Simulation summary

With rev-vdW-DF2, we obtain for a 6-atom Cu cluster on β-Si3N4(10-10) with 4.5 NH2 and 4.5 NH per nm² (lowest form found, unreacted with the surface) (remark: the same calculation in r2SCAN+rVV10 missed its lab check; may include a change of the surface itself) a −E_form per atom of the adsorbed cluster, relative to isolated adatoms (positive = stable) of 1.32 eV and an energy to remove one atom from the cluster as an isolated adatom of 1.88 eV.
With r2SCAN+rVV10, we obtain for a 4-atom Mo cluster on Ru(0001), with a quarter layer of O in hcp hollows (2×2) (lowest form found, unreacted with the surface) (remark: this method missed its lab check; a larger cell may hold a lower, longer shape; rests on an intact structure that is metastable against reacting with the surface; the slab's magnetism may be an artefact) a −E_form per atom of the adsorbed cluster, relative to isolated adatoms (positive = stable) of 0.78 eV, an energy to remove one atom from the cluster as an isolated adatom of 1.06 eV, an E/atom above the bulk metal of 1.51 eV, a per-atom atomization energy of the supported cluster, to free atoms and the bare surface of 4.48 eV and a binding energy relative to separate adsorbed clusters of 2 and 2 atoms (positive if bound) of 1.30 eV.
With r2SCAN+rVV10, we obtain for an adsorbed ruthenium cluster of 3 atoms on clean NiAl(110) (lowest form found, unreacted with the surface) (remark: this method missed its lab check; its magnetic state differs between methods) a −E_form per atom of the adsorbed cluster, relative to isolated adatoms (positive = stable) of 0.29 eV, an energy to remove one atom from the cluster as an isolated adatom of 0.58 eV, an E/atom above the bulk metal of 1.84 eV and a per-atom atomization energy of the supported cluster, to free atoms and the bare surface of 4.83 eV.
With r2SCAN+rVV10, we obtain for an adsorbed indium cluster of 5 atoms on clean MgO(100) (lowest form found, unreacted with the surface) (remark: this method missed its lab check) a −E_form per atom of the adsorbed cluster, relative to isolated adatoms (positive = stable) of 1.04 eV, an energy to remove one atom from the cluster as an isolated adatom of 0.86 eV, a per-atom atomization energy of the supported cluster, to free atoms and the bare surface of 1.93 eV and a binding energy relative to separate adsorbed clusters of 3 and 2 atoms (positive if bound) of 1.61 eV.
Calculations on Cu cluster with 4 atoms on Pt(111) (lowest form found, unreacted with the surface) with r2SCAN+rVV10 (remark: this method missed its lab check; the program warned about an electronic state) yield a −E_form per atom of the adsorbed cluster, relative to isolated adatoms (positive = stable) of 0.19 eV, an energy to remove one atom from the cluster as an isolated adatom of 0.30 eV, an E/atom above the bulk metal of 0.22 eV, a per-atom atomization energy of the supported cluster, to free atoms and the bare surface of 3.92 eV and a binding energy relative to separate adsorbed clusters of 2 and 2 atoms (positive if bound) of 0.59 eV.
With r2SCAN+rVV10, we obtain for a 2-atom Ta cluster adsorbed on H-passivated Si(100)-2×1, one H bonded to every dimer atom (lowest form found, including any reaction with the surface) (remark: this method missed its lab check; it reacts with the surface, and a lower structure may well be missing) a −E_form per atom of the adsorbed cluster, relative to isolated adatoms (positive = stable) of 0.89 eV, an E/atom above the bulk metal of 2.50 eV and a per-atom atomization energy of the supported cluster, to free atoms and the bare surface of 5.80 eV.
With GGA-PBEsol, we obtain for a 4-atom Cu cluster on bare GaAs(110) (lowest form found, unreacted with the surface) (remark: the same calculation in r2SCAN+rVV10 missed its lab check; an atom lies within the surface; rests on an intact structure that is metastable against reacting with the surface) a −E_form per atom of the adsorbed cluster, relative to isolated adatoms (positive = stable) of 0.72 eV, an energy to remove one atom from the cluster as an isolated adatom of 1.23 eV, an E/atom above the bulk metal of 0.86 eV, a per-atom atomization energy of the supported cluster, to free atoms and the bare surface of 3.22 eV and a binding energy relative to separate adsorbed clusters of 2 and 2 atoms (positive if bound) of 0.68 eV.
Calculations on a 6-atom Ta cluster on bare cubic TaN(100), distorted (lowest form found, unreacted with the surface) with GGA-PBEsol (remark: the same calculation in r2SCAN+rVV10 missed its lab check; rests on an intact structure that is metastable against reacting with the surface; a soft, vacancy-free slab, unlike the real crystal) yield a −E_form per atom of the adsorbed cluster, relative to isolated adatoms (positive = stable) of 1.92 eV, an energy to remove one atom from the cluster as an isolated adatom of 2.88 eV, an E/atom above the bulk metal of 1.27 eV, a per-atom atomization energy of the supported cluster, to free atoms and the bare surface of 7.66 eV, a binding energy relative to separate adsorbed clusters of 4 and 2 atoms (positive if bound) of 2.43 eV and a binding energy relative to separate adsorbed clusters of 3 and 3 atoms (positive if bound) of 3.68 eV.
Calculations on In2 cluster adsorbed on monolayer MoS₂ (lowest form found, unreacted with the surface) with r2SCAN+rVV10 (remark: this method missed its lab check) yield a −E_form per atom of the adsorbed cluster, relative to isolated adatoms (positive = stable) of 0.10 eV, an energy to remove one atom from the cluster as an isolated adatom of 0.20 eV and a per-atom atomization energy of the supported cluster, to free atoms and the bare surface of 1.44 eV.
Calculations on an adsorbed manganese cluster of 6 atoms on clean GaN(101̄0) (lowest form found, unreacted with the surface) with GGA-PBEsol (remark: the same calculation in r2SCAN+rVV10 missed its lab check; a larger cell may hold a lower, longer shape; the flat form isn't level) yield a −E_form per atom of the adsorbed cluster, relative to isolated adatoms (positive = stable) of 0.63 eV, an energy to remove one atom from the cluster as an isolated adatom of 0.52 eV, a per-atom atomization energy of the supported cluster, to free atoms and the bare surface of 3.14 eV, a binding energy relative to separate adsorbed clusters of 4 and 2 atoms (positive if bound) of 0.99 eV and a binding energy relative to separate adsorbed clusters of 3 and 3 atoms (positive if bound) of 2.21 eV.
With r2SCAN+rVV10, we obtain for an adsorbed rhodium cluster of 4 atoms on clean RuAl(110) (lowest form found, unreacted with the surface) (remark: this method missed its lab check; a larger cell may hold a lower, longer shape; the program warned about an electronic state; the slab's magnetism may be an artefact) a −E_form per atom of the adsorbed cluster, relative to isolated adatoms (positive = stable) of 0.35 eV, an energy to remove one atom from the cluster as an isolated adatom of 0.28 eV, an E/atom above the bulk metal of 0.61 eV, a per-atom atomization energy of the supported cluster, to free atoms and the bare surface of 5.18 eV and a binding energy relative to separate adsorbed clusters of 2 and 2 atoms (positive if bound) of 0.55 eV.
Calculations on Al_5 cluster on the clean Ti-terminated TiN(111) surface (lowest form found, unreacted with the surface) with GGA-PBEsol (remark: the same calculation in r2SCAN+rVV10 missed its lab check; includes a change of the slab's own moment; a larger cell may hold a lower, longer shape; the slab's magnetism may be an artefact) yield a −E_form per atom of the adsorbed cluster, relative to isolated adatoms (positive = stable) of 0.57 eV, an E/atom above the bulk metal of -0.62 eV, a per-atom atomization energy of the supported cluster, to free atoms and the bare surface of 4.43 eV and a binding energy relative to separate adsorbed clusters of 3 and 2 atoms (positive if bound) of 1.13 eV.
Calculations on a 6-atom Sn cluster on monolayer WSe2 (lowest form found, unreacted with the surface) with r2SCAN+rVV10 (remark: this method missed its lab check) yield a −E_form per atom of the adsorbed cluster, relative to isolated adatoms (positive = stable) of 1.81 eV, an energy to remove one atom from the cluster as an isolated adatom of 2.56 eV, a per-atom atomization energy of the supported cluster, to free atoms and the bare surface of 2.79 eV, a binding energy relative to separate adsorbed clusters of 4 and 2 atoms (positive if bound) of 3.14 eV and a binding energy relative to separate adsorbed clusters of 3 and 3 atoms (positive if bound) of 3.71 eV.
With r2SCAN+rVV10, we obtain for Ir cluster with 5 atoms on Co(0001) (lowest form found, unreacted with the surface) (remark: this method missed its lab check; a larger cell may hold a lower, longer shape; rests on an intact structure that is metastable against reacting with the surface) a −E_form per atom of the adsorbed cluster, relative to isolated adatoms (positive = stable) of 0.53 eV, an energy to remove one atom from the cluster as an isolated adatom of 0.75 eV, an E/atom above the bulk metal of 1.20 eV, a per-atom atomization energy of the supported cluster, to free atoms and the bare surface of 6.38 eV and a binding energy relative to separate adsorbed clusters of 3 and 2 atoms (positive if bound) of 1.48 eV.
With rev-vdW-DF2, we obtain for Rh_2 on a bare (110)-oriented rutile TiO₂ substrate (lowest form found, unreacted with the surface) (remark: the same calculation in r2SCAN+rVV10 missed its lab check; depends on the slab's thickness) a −E_form per atom of the adsorbed cluster, relative to isolated adatoms (positive = stable) of 0.70 eV, an energy to remove one atom from the cluster as an isolated adatom of 1.41 eV, an E/atom above the bulk metal of 2.56 eV and a per-atom atomization energy of the supported cluster, to free atoms and the bare surface of 3.55 eV.
With rev-vdW-DF2, we obtain for a 4-atom In cluster on bare monoclinic HfO2(-111) (lowest form found, unreacted with the surface) (remark: the same calculation in r2SCAN+rVV10 missed its lab check) a −E_form per atom of the adsorbed cluster, relative to isolated adatoms (positive = stable) of 0.50 eV, an energy to remove one atom from the cluster as an isolated adatom of 0.82 eV, a per-atom atomization energy of the supported cluster, to free atoms and the bare surface of 1.82 eV and a binding energy relative to separate adsorbed clusters of 2 and 2 atoms (positive if bound) of 0.93 eV.
With r2SCAN+rVV10, we obtain for Bi4 cluster adsorbed on clean alpha-Al₂O₃(0001) (lowest form found, unreacted with the surface) (remark: this method missed its lab check) a −E_form per atom of the adsorbed cluster, relative to isolated adatoms (positive = stable) of 1.39 eV, an energy to remove one atom from the cluster as an isolated adatom of 1.89 eV, a per-atom atomization energy of the supported cluster, to free atoms and the bare surface of 2.28 eV and a binding energy relative to separate adsorbed clusters of 2 and 2 atoms (positive if bound) of 1.84 eV.
With GGA-PBEsol, we obtain for Mo cluster with 5 atoms on Ag(111) (lowest form found, unreacted with the surface) (remark: the same calculation in r2SCAN+rVV10 missed its lab check; rests on an intact structure that is metastable against reacting with the surface) a −E_form per atom of the adsorbed cluster, relative to isolated adatoms (positive = stable) of 2.46 eV, an energy to remove one atom from the cluster as an isolated adatom of 2.83 eV, an E/atom above the bulk metal of 2.42 eV, a per-atom atomization energy of the supported cluster, to free atoms and the bare surface of 4.70 eV and a binding energy relative to separate adsorbed clusters of 3 and 2 atoms (positive if bound) of 1.99 eV.
With GGA-PBEsol, we obtain for Sn cluster with 2 atoms on Ti(0001) (lowest form found, unreacted with the surface) (remark: the same calculation in r2SCAN+rVV10 missed its lab check; the program warned about an electronic state; the slab's magnetism may be an artefact) a −E_form per atom of the adsorbed cluster, relative to isolated adatoms (positive = stable) of 0.09 eV, an energy to remove one atom from the cluster as an isolated adatom of 0.18 eV and a per-atom atomization energy of the supported cluster, to free atoms and the bare surface of 4.65 eV.
Calculations on Ag cluster with 2 atoms on W(110) (lowest form found, unreacted with the surface) with GGA-PBEsol (remark: the same calculation in r2SCAN+rVV10 missed its lab check) yield a −E_form per atom of the adsorbed cluster, relative to isolated adatoms (positive = stable) of 0.05 eV, an energy to remove one atom from the cluster as an isolated adatom of 0.10 eV, an E/atom above the bulk metal of -0.07 eV and a per-atom atomization energy of the supported cluster, to free atoms and the bare surface of 3.16 eV.
With r2SCAN+rVV10, we obtain for Mg cluster with 4 atoms on Cu(111) (lowest form found, unreacted with the surface) (remark: this method missed its lab check) a −E_form per atom of the adsorbed cluster, relative to isolated adatoms (positive = stable) of -0.07 eV, an E/atom above the bulk metal of -0.17 eV, a per-atom atomization energy of the supported cluster, to free atoms and the bare surface of 1.99 eV and a binding energy relative to separate adsorbed clusters of 2 and 2 atoms (positive if bound) of 0.08 eV.
With r2SCAN+rVV10, we obtain for an adsorbed titanium cluster of 3 atoms on clean RuO₂(110) (lowest form found, including any reaction with the surface) (remark: this method missed its lab check; it reacts with the surface, and a lower structure may well be missing; the slab's magnetism may be an artefact) a −E_form per atom of the adsorbed cluster, relative to isolated adatoms (positive = stable) of 1.23 eV, an E/atom above the bulk metal of -4.10 eV and a per-atom atomization energy of the supported cluster, to free atoms and the bare surface of 8.97 eV.
Calculations on a 5-atom Co cluster on monolayer 1T-HfS2 (lowest form found, unreacted with the surface) with r2SCAN+rVV10 (remark: this method missed its lab check; rests on an intact structure that is metastable against reacting with the surface; the flat form isn't level) yield a −E_form per atom of the adsorbed cluster, relative to isolated adatoms (positive = stable) of -0.18 eV, an energy to remove one atom from the cluster as an isolated adatom of -0.58 eV, a per-atom atomization energy of the supported cluster, to free atoms and the bare surface of 3.37 eV and a binding energy relative to separate adsorbed clusters of 3 and 2 atoms (positive if bound) of 0.02 eV.
Calculations on an adsorbed Cu cluster of 6 atoms on alpha-cristobalite SiO₂ (101) having 4.9 Si-H sites per nm² (lowest form found, unreacted with the surface) with GGA-PBEsol (remark: the same calculation in r2SCAN+rVV10 missed its lab check; rests on an intact structure that is metastable against reacting with the surface; a cluster changed between flat and heaped in this method; the flat form isn't level) yield a −E_form per atom of the adsorbed cluster, relative to isolated adatoms (positive = stable) of 2.30 eV, an E/atom above the bulk metal of 1.56 eV, a per-atom atomization energy of the supported cluster, to free atoms and the bare surface of 2.51 eV, a binding energy relative to separate adsorbed clusters of 4 and 2 atoms (positive if bound) of 2.76 eV and a binding energy relative to separate adsorbed clusters of 3 and 3 atoms (positive if bound) of 4.34 eV.